Calculated properties

crystal	space group	case	functional	remark	result
a shorted capacitor of polar (Pca21) ZrO2 (001) between W(110) electrodes	-	8 cation planes thick, bcc W strained to fit the film, abrupt single-domain model, polarization counted from cubic fluorite, with 1/2 O removed for each outermost cation at its top interface, polarized away from the top interface, at the interface that the polarization points away from	r2SCAN+rVV10	not checked against measurements	areal density of contacts from the film's O to the electrode's W 8.8 per nm²; shortest length of contacts from the film's O to the electrode's W 2.05 Å; mean length of contacts from the film's O to the electrode's W 2.15 Å; areal density of contacts from the film's Zr to the electrode's W 28.8 per nm²; shortest length of contacts from the film's Zr to the electrode's W 2.78 Å; mean length of contacts from the film's Zr to the electrode's W 3.42 Å
short-circuited ZrB₂(0001)/Al₀.₇₅Y₀.₂₅N(0001)/ZrB₂(0001) capacitor with a wurtzite film and Zr-terminated electrodes	-	ZrB₂ of AlB₂ structure type constrained to the film's in-plane cell, ordered alloy 8 cationic layers thick with minority cations along zigzag chains, one domain, sharp interfaces	spin-polarized r2SCAN+rVV10 on geometries relaxed without spin	the same calculation in HSE06 missed its lab check; the electrode is strained by up to 5.6%; carriers spilled into the film in r2SCAN+rVV10, so barriers and fields reflect a pinned band edge, not the interface	electron barrier (interface that the polarization points away from) -0.73 eV; electron barrier (interface that the polarization points toward) 1.50 eV; hole barrier (interface that the polarization points away from) 4.00 eV; hole barrier (interface that the polarization points toward) 1.77 eV
amorphous indium gallium zinc oxide with an atomic ratio of In:Ga:Zn = 4:1:1	-	O atom (bonded to 4 In; 3.16 Å from the defect) at an O vacancy (charge +2; the missing O was bonded to 3 In; nearest metals In at 2.3 Å, In at 2.4 Å, In at 2.8 Å, In at 3.6 Å and In at 3.6 Å)	LAK on r2SCAN geometries	such values missed their lab check; a learned potential made the glass; includes a lasting rearrangement of the glass	quadrupole coupling C_Q of ¹⁷O 2.13 MHz
InGaZnO₄ with an amorphous structure	-	In atom (with a share of the trapped electrons; neighbours O at 2.16, 2.17, 2.24, 2.26 and 2.57 Å; nearest metal In at 2.80 Å; 1.91 Å from the defect) at an O vacancy with one H 2.3 Å away (charge -1; as H on metal; the missing O was bonded to 3 In and 1 Ga; the metals nearest to the vacant site are In at 1.9 Å, In at 1.9 Å, Ga at 2.1 Å, In at 2.6 Å and Ga at 3.6 Å)	r2SCAN ΔSCF	not checked against measurements; a learned potential made the glass; it may ionize in a larger cell; metals trap two of the electrons, and in HSE06 such forms are almost never as stable as charge +1; without the cell's charged background, about 0.2 eV higher per unit of positive charge	core-level In 3d binding-energy shift (relative to its element's mean in the defect-free film) -0.54 eV
hexafluoroacetylacetone (enol) adsorbed on fluorinated bixbyite In2O3(111), with 3.4 bridging F per nm²	-	molecular adsorption, coverage 0.56 nm⁻²	rev-vdW-DF2//r2SCAN+rVV10	not checked against measurements; at best metastable, as a reacted form is lower in r2SCAN+rVV10; a bond of the surface opens	adsorption energy (negative if bound) -0.97 eV
reaction of adsorbed cyclo[C(CH₃)(O)CHCCHCH] with adsorbed O to adsorbed cyclo[C(CH₃)(O)CHCCCH] and OH on Rh(100)	-	-	r2SCAN+rVV10//rev-vdW-DF2	the same calculation in rev-vdW-DF2 missed its lab check	activation barrier from the separately adsorbed reactants 1.26 eV
Si-N bond breaking by aqueous NH₄⁺/HF₂⁻ etchant in the Si nitride model cluster Si(NH₂)₂(OH)-N(SiH₃)₂	-	reactants plus 3 explicit H2O, preformed etchant complex conc. 1 M, associative mechanism	PBE0-D3(BJ)/SMD//B3LYP-D4	this method missed its lab check; the change with temperature is unreliable; probably overstates the barrier, as another protonated group would leave first; another path, with a much lower barrier, may be taken instead; ωB97M-V's Si-N barriers are far below those from measured etch rates	log10 of the Eyring rate per bond in s⁻¹ (80 °C, 1 mol/L of preassociated etchant) 1.9
N dangling bond plus added H (two Si back-bonds) near the Si₃N₄/Al₀.₂₅Ga₀.₇₅N polar-face interfaces	-	interface 2, Al₀.₂₅Ga₀.₇₅N (0001̄) (N face)/amorphous Si₃N₄, d = 1.8 Å into the Si₃N₄	DFT (r2SCAN)	one site in one model; a lower structure may be missing; not checked against measurements	binding energy (positive if bound) relative to a free H atom (charge 0 before and after) 4.66 eV; binding energy (positive if bound) relative to a free H atom (Fermi level at the VBM of Al0.25Ga0.75N) 4.66 eV; binding energy (positive if bound) relative to a free H atom (Fermi level at mid-gap of Al0.25Ga0.75N) 4.34 eV; binding energy (positive if bound) relative to a free H atom (Fermi level at the CBM of Al0.25Ga0.75N) 2.89 eV
oxidation of the Ga–As bond in Ga(OH)₂(H₂O)-AsH₂ (a cluster model of GaAs) by aqueous H₂O₂ in the presence of H₃O⁺	-	3 additional explicit water molecules, 1 M preassociated etchant, stepwise oxidation	ωB97M-V/SMD//B3LYP-D4	this method missed its lab check; includes the metal's uptake of water; the metal may hold too few waters	electronic energy of the first transition state relative to the separated reactants (Ga-O forms and H transfer) -55.2 kJ/mol; electronic energy of the intermediate relative to the separated reactants (with the bond whole and a new group other than water on the metal) -94.2 kJ/mol
rutile stannic oxide	-	Zn_Sn-Nb_Sn pair, charge +1, spin 1, about C1 symmetry, nucleus: Sn with 6 O at 2.02 to 2.21 Å, 3.69 Å from the atom with the most spin	DD-PBE0 on HSE06 geometries	-	net spin on the atom (in its Voronoi cell) -0.007 electrons
InP (indium(III) phosphide)	-	Hᵢ-Se_P pair, charge 0, atom: Se with 4 In at 2.68 to 3.13 Å, part of the defect	DFT (r2SCAN)	-	Bader charge of Se (ground state) -0.76 e
reaction Ni(CH2CHCH2)Cp(g) + AlI3(g) → NiAl(s) + CpH(g) + 1/2 CH2CHCHCH2(g) + 1/2 C2H2(g) + 3/2 I2(g)	-	-	rev-vdW-DF2	this method missed its lab check, putting depositions too far uphill	electronic reaction energy 2.25 eV; reaction free energy with each gas at 1 bar (200 °C) 1.21 eV; reaction free energy with each gas at 1 bar (300 °C) 1.01 eV; reaction free energy with each gas at 1 bar (400 °C) 0.81 eV
Al,Cl-codoped t-ZrO₂ (P42/nmc) with 6.25% Al on the cation sublattice and 3.12% Cl on the anion sublattice	-	σ = 0, single SQS configuration, Zr₃₀Al₂O₆₂Cl₂	HSE06 on r2SCAN+rVV10 geometries	not checked against measurements	calculated band gap (counting any defect levels) 5.51 eV
gaseous MoCl(NCMe)	-	name: (acetonitrile)chloromolybdenum	B2GP-PLYP-D3(BJ)//ωB97X-D3(BJ)	not checked against measurements; a ground state's spin is unsure; the ion may have a lower form	adiabatic electron affinity (the anion is rearranged) 1.52 eV
transition state of the gas-phase abstraction Cu(Me-amd) + CH3 → Cu(CH3NC(CH2)NCH3) + CH4	-	doublet path; Me-amd: N,N'-dimethylacetamidinate	ωB97X-D3(BJ)	-	magnitude of the imaginary frequency 1726 cm-1; total Hirshfeld charge on the first reactant's atoms -0.01 e; net spin population on the first reactant's atoms 0.47
a-SiO₂ (4.1 OH/nm²)	-	band of the rock of CH3 bonded to C (mixed with the C-C stretch of CH3 bonded to C; the 2nd highest in wavenumber of 3 such; one mode per cell) at the reacting site after the step O-H* + SiMe3(OEt) → O-SiMe2(OEt)* + CH4, in-plane cell area of 1.5 nm²	DFT-PBEsol	such values missed their lab check in r2SCAN+rVV10; one small patch, and a learned potential made the glass; the product may have lower forms	harmonic wavenumber 1080 cm-1
β-Ga2O3	C2/m	Fe on Ga's site next to Zr on Ga's site, in its lowest form at each charge	DFT (r2SCAN)	not checked against measurements	transition level above valence band (+1/0) 2.56 eV; pressure coefficient of the transition level's height above the valence band (+1/0) 14 meV/GPa; pressure coefficient of the transition level's depth below the conduction band (+1/0) 31 meV/GPa
the aqueous cleavage of the Ge-Si bond of GeH2(SiH3)-SiH3 (a cluster model of SiGe) by water	-	2 further explicit waters, in pure water, direct path with no adduct	DLPNO-CCSD(T)/CBS//B3LYP-D4 plus ωB97M-V/SMD solvation	this method missed its lab check	Gibbs energy of the reactant complex relative to the separated reactants (25 °C) 26.4 kJ/mol; Gibbs energy of the transition state relative to the separated reactants (Ge-O forms, Ge-Si breaks and H transfer, 25 °C) 227.9 kJ/mol; Gibbs energy of the product complex relative to the separated reactants (25 °C) 40.4 kJ/mol
amorphous indium gallium zinc oxide with an atomic ratio of In:Ga:Zn = 1:2:1	-	O atom (neighbours Ga at 1.84 Å (which has 4 O), Ga at 1.90 Å (5 O), In at 2.39 Å (5 O)), defect-free quenched configuration #6, spectral broadening 1 eV, measured ZnO peak used as the energy calibration standard	r2SCAN with half a core hole	not checked against measurements; a learned potential made the glass	peak cross-section of the O K-edge absorption (1st of 2 peaks) 1.11 Mb; peak cross-section of the O K-edge absorption (2nd of 2 peaks) 0.50 Mb
ZrSSe/SnS₂ van der Waals bilayer midway between AbC AbC and AbC BcA stacking, upper ZrSSe layer with S facing SnS₂, Se facing vacuum and Zr in between	-	stacking written from the bottom layer up, anion sites capitalized, lattice mismatch fully accommodated by strain	HSE06-D3(BJ) on r2SCAN+rVV10 geometries	not checked against measurements	electrostatic potential step (vacuum above minus below) -24.5 mV
Pb	Fm-3m	cleavage on the (111) plane, cut between atomic planes 2.88 Å apart	DFT (r2SCAN)	-	rigid separation energy (at a rigid opening of 1.05 Å) 0.333 J/m²; rigid separation energy (at a rigid opening of 1.4 Å) 0.435 J/m²; rigid separation energy (at a rigid opening of 1.9 Å) 0.532 J/m²; rigid separation energy (at a rigid opening of 2.6 Å) 0.605 J/m²; rigid separation energy (at a rigid opening of 3.6 Å) 0.648 J/m²; rigid separation energy (rigidly separated, far apart) 0.662 J/m²
reaction CO* → C* + O* on Al-terminated RuAl(100) precovered with 11.2 CO per nm²	-	in-plane cell area 1.07 nm²	harmonic transition-state theory on optB88-vdW//rev-vdW-DF2	the same calculation in rev-vdW-DF2 missed its lab check on clean surfaces' barriers; an adsorbed state may be short-lived; the layer rearranges into a higher form than its reference, and a lower one may exist; the surface itself rearranges	log10 of the backward rate constant in s⁻¹ (300 °C, per site at unit coverages) -0.7
hydroxylated monoclinic HfO₂ (1̄11) facet with 2.3 terminal OH and 2.3 μ-OH groups per nm²	-	surface Hf atom (bonded to 6 O, and to O of the adsorbate; 1.9 Å below the adsorbate-free surface's top heavy atom; one of 2 alike) beside the adsorbed product of the step Cr(CO)6 → Cr(CO)5* + CO, adsorbed at a surface density of 0.76 × 10¹⁴ per cm²	HSE06 ΔSCF on r2SCAN+rVV10 geometries	its lab check passed, but had no case like this; its calibration, in a metal, may not carry over; the product may have lower forms; less sure, as electrons probably drifted into a level that the hole pulls down; less sure for a transition metal in a compound	core-level Hf 4f7/2 binding energy (from the vacuum level of the adsorbate-free surface, calibrated to one measured line) 21.49 eV
alpha-quartz GeO2	P3121	Be on Ge's site	hybrid DFT (HSE06)	not converged with the cell's size; a charge may not be stable; the carriers may be the host's own; the host's gap may be too narrow	transition level above valence band (+4/+3) 0.09 eV; transition level below conduction band (+4/+3) 5.50 eV
surface reaction CH₃OH* → CH₂OH* + H* over Ru(0001) at a chd coverage of 1.9 per nm²	-	1.59 nm² cell, chd: 1,3-cyclohexadiene	optB88-vdW//rev-vdW-DF2	the same calculation in rev-vdW-DF2 missed its lab check on clean surfaces' barriers; the clean surface's cell may differ in width	energy of the transition state less that on the clean surface, both relative to the gas 0.17 eV
CuAu-I ordered InGaAs2	P-4m2	Re on Ga's site, In and Ga in alternate (001) planes (the real alloy is mostly random), charge 0, atom: As with 1 Re at 2.40 Å, 1 Ga at 2.51 Å and 2 In at 2.65 Å, 2.4 Å from the defect	r2SCAN ΔSCF	such values missed their lab check; one k-point can split like atoms by about 0.3 eV	core-level As 3d binding-energy shift (relative to the perfect crystal) -0.06 eV; initial-state part of the As 3d shift (relative to the perfect crystal) -0.01 eV; final-state (screening) part of the As 3d shift (relative to the perfect crystal) -0.05 eV
hydroxylated α-Al2O3(0001), with 15.3 bridging OH per nm²	-	surface O atom (bonded to 2 Al, and to Ga of the adsorbate; accepting an H bond from O; 0.1 Å above the adsorbate-free surface's top heavy atom) beside the adsorbed product of the step O-H* + Ga2Cl6 → O-Ga2Cl5* + HCl, coverage 0.73 per nm²	r2SCAN ΔSCF on r2SCAN+rVV10 geometries	its lab check passed, but had no case like this; the product may have lower forms	core-level O 1s binding energy (from the vacuum level of the adsorbate-free surface, calibrated to one measured line) 534.21 eV; core-level O 1s binding-energy shift (relative to the substrate's own line) -0.03 eV; initial-state part of the O 1s shift (relative to the substrate's own line) 0.07 eV; final-state (screening) part of the O 1s shift (relative to the substrate's own line) -0.10 eV
HfZrO4	Pc	Ta on Hf's site next to a vacancy of O, polar orthorhombic phase, Hf and Zr in alternate (001) planes, charge 0, spin 1/2, on the O site with 2 Hf and 2 Zr at a mean 2.19 Å, about C1 symmetry, nucleus: Zr with 6 O at 2.07 to 2.21 Å, 3.32 Å from the atom with the most spin	hybrid DFT (HSE06)	hardly checked against measurements for such a metal; the isotropic part is numerically unsure by about 3 MHz; the isotropic part lacks core polarization	principal ⁹¹Zr hyperfine value (smallest in size) 9.27 MHz; principal ⁹¹Zr hyperfine value (middle in size) 13.1 MHz; principal ⁹¹Zr hyperfine value (largest in size) 14.1 MHz
the reaction Ta(CH3O)(NH2)* → Ta(CH3O)(NH)* + H* on N-terminated ε-TaN(10-11)	-	-	rev-vdW-DF2	the barrier may be too low, as DFT didn't follow the whole path	N-H distance in the transition state (breaking bond) 1.34 Å; magnitude of the transition state's imaginary frequency (rigid slab) 1298 cm-1; net Bader charge on the adsorbate in the transition state -0.03 e; zero-point correction to the forward barrier -0.17 eV
zinc-blende ZnS	-	Auᵢ	DFT (r2SCAN)	this charge state isn't settled	distance from the Au atom to its nearest neighbour, S (charge 0) 2.27 Å; distance from the Au atom to its nearest neighbour, S (charge -1) 2.28 Å
tetragonal ZrSiO₄ (zirconium orthosilicate)	I4₁/amd	v_O-La_Zr pair, charge +2, spin 1/2, about C1 symmetry, nucleus: O with 1 Si at 1.65 Å and 2 Zr at 2.19 to 2.29 Å, 2.29 Å from the atom with the most spin	hybrid DFT (HSE06)	the defect's images may have set the spin's place	net p spin on the atom (in its PAW sphere) 0.267 electrons
manganese substituted for aluminum at the coincidence-site-lattice (CSL) interface of RuAl(110) and Ti(0001)	-	areal solute density 1/1.26 nm⁻², commensurate 10:18 surface cells, θ = 5.3°, ε(Ti) = -2.2%, -4.2%	DFT-PBEsol	the same calculation in r2SCAN missed its lab check; an idealized interface, with no sites tried inside the Ti; a lower structure may exist; a lower, rearranged form isn't counted; the conductor would break within itself first	Rice-Wang change in the work of separation per solute atom (negative if embrittling) (solute on the RuAl fracture surface) -0.12 eV